First-principles data

Al3Ir [P6_3/mmc], Ir-site Pt, dopant: Pt, 5.56% by HSE06 → density of electronic states g(E) within roughly 0.4 eV on either side of the Fermi level 0.180 states/eV per atom
Rh3NiAl6 [P3m1], neutral Rh vacancy (site 2 of 3), 30-atom cell by PBEsol → density of electronic states g(E) within roughly 0.4 eV on either side of the Fermi level 0.450 states/eV per atom
GaAg3Y4 [R-3m], neutral Ag antisite on the Y site (next to 5 Ag and 3 Ga), 32-atom host supercell by HISS → density of electronic states g(E) within roughly 0.4 eV on either side of the Fermi level 0.533 states/eV per atom
technetium tribromide [Pmmn] by rVV10 → density of electronic states g(E) within roughly 0.4 eV on either side of the Fermi level 0.961 states/eV per atom